Computed values

Crystal	System	Functional	Result
precursor complex for gas-phase conversion of HCl and Si(NH2)4 into NH3 and SiCl(NH2)3	singlet; second reactant: a molecular model of an amino group; surface modeled: silicon nitride	ωB97X-D3(BJ)	S_rel (298 K, 1 bar, separated reactants as zero) -122.8 J/(mol K); total Hirshfeld charge of the reactant 1 fragment -0.17 e
reactant complex of the gas-phase oxidative addition CuCp + NH3 → CuH(NH2)Cp	singlet	ωB97X-D3(BJ)	S_rel (298 K, 1 bar, separated reactants as zero) -123.5 J/(mol K); total Hirshfeld charge of the reactant 1 fragment -0.19 e
product-complex minimum on the gas-phase potential energy surface for the protolysis Co(CH2CHCH2)(CO)3 + HCl → CoCl(CO)3 + CH3CHCH2	singlet	ωB97X-D3(BJ)	S_rel (298 K, 1 bar, separated reactants as zero) -132.1 J/(mol K); total Hirshfeld charge of the reactant 1 fragment 0.23 e
product adduct in the gas-phase ligand-exchange reaction of AlH(CH3)2 with Zn(C2H5)2 to give AlH(C2H5)(CH3) and Zn(C2H5)(CH3)	singlet	ωB97X-D3(BJ)	S_rel (298 K, 1 bar, separated reactants as zero) -180.0 J/(mol K); aluminum–zinc interatomic distance for the additional bond joining the reactants 2.52 angstrom; Al-Zn MBO (additional reactant–reactant bond) 0.20; hydrogen–zinc interatomic distance for the additional bond joining the reactants 1.68 angstrom; H-Zn MBO (additional reactant–reactant bond) 0.61; total Hirshfeld charge of the reactant 1 fragment -0.04 e
the reactant complex of the gas-phase ligand exchange Ni(CH2CHCH2)2 + Al(CH3)3 → Ni(CH2CHCH2)(CH3) + Al(CH2CHCH2)(CH3)2	singlet	ωB97X-D3(BJ)	S_rel (298 K, 1 bar, separated reactants as zero) -173.0 J/(mol K); nickel–aluminum interatomic distance for the additional bond joining the reactants 2.71 angstrom; Ni-Al MBO (additional reactant–reactant bond) 0.16; total Hirshfeld charge of the reactant 1 fragment 0.17 e
precursor complex for gas-phase conversion of SiCl3(CH2CH2CH3) and Si(NH2)3 into SiCl2(CH2CH2CH3) and SiCl(NH2)3	doublet; second reactant: a molecular model of a K centre, which is a threefold Si with an unpaired electron; surface modeled: silicon nitride	ωB97X-D3(BJ)	S_rel (298 K, 1 bar, separated reactants as zero) -161.4 J/(mol K); total Hirshfeld charge of the reactant 1 fragment -0.01 e; total spin population on the atoms of the first reactant 0.01
gas-phase adduct of Ga(C2H5)3 with N2H4 preceding protonolysis to Ga(NH2NH)(C2H5)2 and C2H6	singlet	ωB97X-D3(BJ)	S_rel (298 K, 1 bar, separated reactants as zero) -168.0 J/(mol K); total Hirshfeld charge of the reactant 1 fragment -0.25 e
the reactant complex of the gas-phase abstraction Ga(CH3)3 + CH3 → Ga(CH2)(CH3)2 + CH4	doublet	ωB97X-D3(BJ)	S_rel (298 K, 1 bar, separated reactants as zero) -123.8 J/(mol K); gallium–carbon interatomic distance for the additional bond joining the reactants 2.56 angstrom; Ga-C MBO (additional reactant–reactant bond) 0.28; total Hirshfeld charge of the reactant 1 fragment -0.14 e; total spin population on the atoms of the first reactant 0.16
reactant complex of the gas-phase reaction Al(CH3CH(CH3)O)(CH3)2 + Si(NH2)4 → Al(NHSi(NH2)3)(CH3)2 + CH3CH(CH3)OH	singlet; second reactant: a molecular model of an amino group; surface modeled: silicon nitride	ωB97X-D3(BJ)	S_rel (298 K, 1 bar, separated reactants as zero) -203.0 J/(mol K); aluminum–nitrogen interatomic distance for the additional bond joining the reactants 2.05 angstrom; Al-N MBO (additional reactant–reactant bond) 0.55; total Hirshfeld charge of the reactant 1 fragment -0.25 e
the reactant complex of the gas-phase insertion MoF5 + SiCl2 → Mo(SiCl2F)F4	doublet	ωB97X-D3(BJ)	S_rel (298 K, 1 bar, separated reactants as zero) -173.5 J/(mol K); molybdenum–chlorine interatomic distance for the additional bond joining the reactants 2.41 angstrom; Mo-Cl MBO (additional reactant–reactant bond) 0.77; total Hirshfeld charge of the reactant 1 fragment 0.01 e; total spin population on the atoms of the first reactant 0.95
reactant complex of the gas-phase ligand exchange Mo(CH2CHCH2)Cp(CO)2 + AlH3 → MoHCp(CO)2 + AlH2(CH2CHCH2)	singlet	ωB97X-D3(BJ)	S_rel (298 K, 1 bar, separated reactants as zero) -137.1 J/(mol K); oxygen–aluminum interatomic distance for the additional bond joining the reactants 2.03 angstrom; O-Al MBO (additional reactant–reactant bond) 0.39; total Hirshfeld charge of the reactant 1 fragment 0.28 e
the reactant complex of the gas-phase ligand exchange SnCl4 + Al(C2H5)3 → Sn(C2H5)Cl3 + Al(C2H5)2Cl	singlet	ωB97X-D3(BJ)	S_rel (298 K, 1 bar, separated reactants as zero) -164.5 J/(mol K); total Hirshfeld charge of the reactant 1 fragment 0.22 e
the product complex of the gas-phase silylation Ir(MeCp)(cod) + SiH4 → Ir(SiH3)(cod) + MeCpH	singlet; MeCpH: 1-methylcyclopentadiene, cod: 1,5-cyclooctadiene	ωB97X-D3(BJ)	S_rel (298 K, 1 bar, separated reactants as zero) -167.3 J/(mol K); total Hirshfeld charge of the reactant 1 fragment 0.12 e
reactant complex of the gas-phase reaction Hf(CH3O)3Cp + cyclo[OSiH2OSiH2] → Hf(OSiH2OSiH2OCH3)(CH3O)2Cp	singlet; second reactant: a molecular model of a siloxane ring of two Si; surface modeled: silica	ωB97X-D3(BJ)	S_rel (298 K, 1 bar, separated reactants as zero) -198.7 J/(mol K); hafnium–silicon interatomic distance for the additional bond joining the reactants 3.08 angstrom; Hf-Si MBO (additional reactant–reactant bond) 0.16; hafnium–hydrogen interatomic distance for the additional bond joining the reactants 2.17 angstrom; Hf-H MBO (additional reactant–reactant bond) 0.22; total Hirshfeld charge of the reactant 1 fragment 0.25 e
product complex of the gas-phase protolysis Rh(C2H4)2(acac) + CH3OH → Rh(C2H4)2(CH3O) + Hacac	singlet; Hacac: acetylacetone (enol), acac: acetylacetonate	ωB97X-D3(BJ)	S_rel (298 K, 1 bar, separated reactants as zero) -154.5 J/(mol K); total Hirshfeld charge of the reactant 1 fragment 0.19 e
pre-reaction complex for the gas-phase abstraction reaction SiH(CH3)3 + O → SiH(CH2)(CH3)2 + OH	triplet	ωB97X-D3(BJ)	S_rel (298 K, 1 bar, separated reactants as zero) -88.5 J/(mol K); total Hirshfeld charge of the reactant 1 fragment 0.01 e; total spin population on the atoms of the first reactant 0.09
entrance-channel complex of the gas-phase MoO2I2 + AlH3 → MoH(O)2I + AlH2I exchange reaction	singlet	ωB97X-D3(BJ)	S_rel (298 K, 1 bar, separated reactants as zero) -154.5 J/(mol K); molybdenum–aluminum interatomic distance for the additional bond joining the reactants 2.84 angstrom; Mo-Al MBO (additional reactant–reactant bond) 0.22; oxygen–aluminum interatomic distance for the additional bond joining the reactants 1.91 angstrom; O-Al MBO (additional reactant–reactant bond) 0.56; total Hirshfeld charge of the reactant 1 fragment 0.13 e
reactant complex of the gas-phase reaction HN(CH3)2 + SiCl(OSiH3)3 → HCl + Si(OSiH3)3(N(CH3)2)	singlet; second reactant: a molecular model of a chloride; surface modeled: silica	ωB97X-D3(BJ)	S_rel (298 K, 1 bar, separated reactants as zero) -187.0 J/(mol K); total Hirshfeld charge of the reactant 1 fragment 0.09 e
entrance-channel complex of the gas-phase IrF6 + AlCl3 → IrClF5 + AlCl2F exchange reaction	quartet	ωB97X-D3(BJ)	S_rel (298 K, 1 bar, separated reactants as zero) -138.3 J/(mol K); fluorine–aluminum interatomic distance for the additional bond joining the reactants 1.87 angstrom; F-Al MBO (additional reactant–reactant bond) 0.58; total Hirshfeld charge of the reactant 1 fragment -0.15 e; total spin population on the atoms of the first reactant 2.00
reactant complex of the gas-phase protolysis Cu(acac)2 + HCOOH → Cu(HCOO)(acac) + Hacac	doublet; Hacac: acetylacetone (enol), acac: acetylacetonate	ωB97X-D3(BJ)	S_rel (298 K, 1 bar, separated reactants as zero) -153.5 J/(mol K); total Hirshfeld charge of the reactant 1 fragment 0.04 e; total spin population on the atoms of the first reactant 1.00
reactant-complex minimum on the gas-phase potential energy surface for the silylation CuI + SiH4 → Cu(SiH3) + HI	singlet	ωB97X-D3(BJ)	S_rel (298 K, 1 bar, separated reactants as zero) -107.2 J/(mol K); copper–hydrogen interatomic distance for the additional bond joining the reactants 1.63 angstrom; Cu-H MBO (additional reactant–reactant bond) 0.36; total Hirshfeld charge of the reactant 1 fragment -0.11 e
product complex of the gas-phase reaction HfCp2Cl2 + Si(OH)(NH2)3 → Hf(OSi(NH2)3)CpCl2 + CpH	singlet; second reactant: a molecular model of a silanol on nitride; surface modeled: silicon nitride	ωB97X-D3(BJ)	S_rel (298 K, 1 bar, separated reactants as zero) -179.2 J/(mol K); hafnium–nitrogen interatomic distance for the additional bond joining the reactants 2.39 angstrom; Hf-N MBO (additional reactant–reactant bond) 0.48; total Hirshfeld charge of the reactant 1 fragment 0.05 e
product complex of the gas-phase abstraction Pt(CH3)2(cod) + OH → Pt(cyclo[CH2CH2CHCHCH2CHCHCH])(CH3)2 + H2O	doublet; cod: 1,5-cyclooctadiene	ωB97X-D3(BJ)	S_rel (298 K, 1 bar, separated reactants as zero) -98.1 J/(mol K); total Hirshfeld charge of the reactant 1 fragment 0.17 e; total spin population on the atoms of the first reactant 1.00
the reactant complex of the gas-phase silylation MoCl4 + SiHCl3 → Mo(SiCl3)Cl3 + HCl	triplet	ωB97X-D3(BJ)	S_rel (298 K, 1 bar, separated reactants as zero) -149.6 J/(mol K); molybdenum–chlorine interatomic distance for the additional bond joining the reactants 2.74 angstrom; Mo-Cl MBO (additional reactant–reactant bond) 0.31; total Hirshfeld charge of the reactant 1 fragment -0.12 e; total spin population on the atoms of the first reactant 1.98